First-principles data

When Ruddlesden-Popper-type Sr₃Zr₂O₇ ((001) film at +2% biaxial strain, space group Cmc21) is calculated with r²SCAN+rVV10 (remark: not checked against measurements), the average distance from Sr to its bonded neighbors is 2.633 Å, the minimum bond length around Sr is 2.415 Å, the Sr effective coordination number is 6.7, the maximum Sr displacement from the ideal position is 0.23 Å, the average distance from Zr to its bonded neighbors is 2.110 Å and the minimum bond length around Zr is 2.068 Å. We ran scalar-relativistic ωB97M-V on the isolated neutral Kr–Cd diatomic system (pair energy minus the sum of the isolated-atom energies, lowest state found) (remark: not checked against measurements) and found that its interatomic potential at 0.7 Å is 865.7 eV, its interatomic potential at 0.8 Å is 532.3 eV, its interatomic potential at 0.9 Å is 326.8 eV, its interatomic potential at 1 Å is 204.5 eV, its interatomic potential at 1.1 Å is 131.9 eV and its interatomic potential at 1.2 Å is 87.46 eV. We ran PBEsol on HSE06 geometries on a Si self-interstitial in 3C-SiC (3C polytype, charge +1, spin 1/2, about Cs symmetry, nucleus: Si with 3 C at 1.77 to 1.98 Å and 4 Si at 2.14 to 2.39 Å, part of the defect, 2.14 Å from the atom with the most spin) (remark: this charge is never the stable one; the state is in doubt) and found that its Voronoi spin population of the atom is 0.029 electrons. We ran PBEsol + Boltzmann transport with a constant relaxation time on Zr₅InPb₃ (space group No. 193) (geometry optimized at the r²SCAN level) (remark: the same calculation in r2SCAN missed its lab check on Hall coefficients for a constant mean free path; so anisotropic that a polycrystal's value can lie far from the mean) and found that its normal Hall coefficient at 295 K (low field along a, negative for n-type conduction) is -2.14 ×10⁻¹⁰ m³/C, its ordinary weak-field Hall coefficient at 295 K with the field along the c axis (negative for electron-like carriers) is 6.51 ×10⁻¹⁰ m³/C and its direction-averaged ordinary low-field Hall coefficient RH at 295 K (negative for electrons) is 0.743 ×10⁻¹⁰ m³/C. When the cleavage by aqueous HF₂⁻ of the Si–O bond in the PSG cluster model SiF₃-OPO(OH)₂ (microsolvated by 3 extra waters, 1 mol/L etchant, associative route) is calculated with LC-ωPBE-D3(BJ)/SMD//B3LYP-D4 (remark: this method missed its lab check), the free energy of the product complex with respect to the isolated reactants at 25 °C is -99.7 kJ/mol. We ran a collision-limit estimate on ωB97M-V//PBE0-D3(BJ) on the gas-phase reaction Zr(CF3)(OMe)3 → Zr(CF3)(OMe)2 + OMe (remark: not checked against measurements; a species has a lower, rearranged form) and found that its log₁₀ of the upper-bound high-pressure-limit rate coefficient in s⁻¹ at 200 °C is -32.7, its log₁₀ of the upper-bound high-pressure-limit rate coefficient in s⁻¹ at 300 °C is -23.6 and its log₁₀ of the upper-bound high-pressure-limit rate coefficient in s⁻¹ at 400 °C is -17.1. When interstitial H near the interface of Al2O3 on GaN(0001) (5.1 Å into the GaN from interface 2, the N face, (000-1), of GaN against Al2O3, bonded to 1 N at charge +1, bonded to 3 Ga at charge -1) is calculated with HSE06 (remark: one site in one model), the total spin moment in charge state +1 is 0.00 μ_B, the shortest bond length of the H atom, to N, charge state +1 is 1.005 Å and the atomic charge of H in the intrinsic atomic orbital basis, charge state +1 is 0.25 e. When CHOH(a) → CH(a) + OH(a) on the molybdenum (110) surface is calculated with optB88-vdW//rev-vdW-DF2 (remark: not checked against measurements), the reaction energy for separately adsorbed reactants and products is -2.26 eV. When the band of the O-H stretch of hydrogen-bonded OH bonded to Ta (one mode per cell) on amorphous Ta₂O₅ surface carrying 4.7 × 10¹⁴ OH/cm² (in-plane cell area of 1.3 nm²) is calculated with rev-vdW-DF2 (remark: not checked against measurements; one small patch, and a learned potential made the glass), the infrared intensity I⊥ (per cell, field perpendicular to the surface plane) is 0.6 km/mol. We ran PBEsol on perovskite (SrTiO₃)_4 containing 1 Sr-site La and 1 Ti-site Al (lowest-energy arrangement considered, +2% biaxial epitaxial strain, (001) film, SG P1) (remark: not checked against measurements; for one orientation of the dopants) and found that its lowest optical phonon frequency at q = 0 (20-atom cell, no non-analytic correction) is 43 cm⁻¹ and its highest long-wavelength optical phonon frequency (20-atom cell, no longitudinal-transverse splitting) is 800 cm⁻¹. When the isolated neutral Se–Y diatomic system (lowest state found, impact parameter b = 0, vs. Ecm) is calculated with scalar-relativistic PBE0 (remark: not checked against measurements), the minimum approach distance at an energy of 1 eV is 1.844 Å, the minimum approach distance at an energy of 3 eV is 1.783 Å, the minimum approach distance at an energy of 10 eV is 1.641 Å, the minimum approach distance at an energy of 30 eV is 1.424 Å, the minimum approach distance at an energy of 100 eV is 1.128 Å and the minimum approach distance at an energy of 300 eV is 0.863 Å. When H solute at the (20-21)[1-210] STGB in hcp Ru (interstitial site, solute coverage 1.39 atoms/nm²) is calculated with LAK + Landauer transport (remark: the same calculation in r2SCAN missed its lab check on pure metals' clean boundaries; may not be converged), the additional specific resistance due to the solute is 0.008 fΩ m², the area-specific resistance is 0.474 fΩ m², the mean reflection coefficient for electrons is 41.7 % and the specific Landauer conductance (per unit area) is 0.8779 ×10¹⁵ S/m². When a Sb-on-Ge substitution in tetragonal GeO₂ (μi = μi(pure element) for every species) is calculated with rev-vdW-DF2 with HSE06 band edges (remark: not checked against measurements), the formation energy ΔEf with the Fermi level at the center of the bandgap is 1.17 eV and the stable charge state q at midgap EF is 1 e. We ran r²SCAN-D4//ωB97X-D3(BJ) on an intermediate local minimum on the potential energy surface for the gas-phase addition MoOF₄ + BH₃ → MoH(BH₂O)F₄ (singlet, with both the reactant and the product bonds) (remark: not checked against measurements) and found that its enthalpy relative to the separated reactants at 298 K is -41.4 kJ/mol. When P42/nmc-phase Hf₀.₅Zr₀.₅O₂ with 6.25% Y and 3.12% Ce cation substitution, compensated by vacancies on 1.56% of the O sites (σ = 0, single SQS configuration, Zr₁₅Hf₁₄Y₂CeO₆₃) is calculated with r²SCAN+rVV10, the average Bader charge of Y is 2.26 e, the average Bader charge of Hf is 2.73 e, the average Bader charge of Zr is 2.70 e, the average Bader charge of Ce is 2.42 e and the average Bader charge of O is -1.36 e. We ran PBEsol on ZrO₂:Y (Pca2₁, 6.25% cation-site substitution, 1.56% of O sites vacant for charge balance) (coherent with the (111) plane of the polar phase at -1% biaxial strain, in its own most stable orientation, one SQS supercell (Zr₃₀Y₂O₆₃)) (remark: not checked against measurements) and found that its shortest cell edge in the pseudocubic setting is 5.058 Å, its intermediate pseudocubic lattice parameter is 5.084 Å and its longest pseudocubic lattice parameter is 5.239 Å.